Simulation summary

- Ba2ScC4 in I4/mmm, no. 139: DFT-PBEsol density of states within about 0.2 eV of the Fermi energy 0.636 states/eV per atom